First-principles data

According to r2SCAN+rVV10, a regular As-As bond near the interface of Al2O3 on As-terminated GaAs(001) (1.0 Å into the GaAs from interface 1, the upper As-terminated (001) face of GaAs against Al2O3, total charge 0, reaction: As-As + NH3 → As-NH2 + H-As) (remark: one path at one site in one model; not checked against measurements) has an E_IS relative to neutral site + NH3(g) of -0.99 eV and a saddle-point energy relative to the neutral site and NH3 at infinite separation of 0.95 eV.